Calculated properties

- rhombohedral lanthanum aluminate, vacancy-F pair (VAl–FO): r2SCAN meta-GGA (remark: the host may rearrange around F_O–v_Al(0); a level of F_O–v_Al may be missing) metastable ε(0/-) − Ev 0.09 eV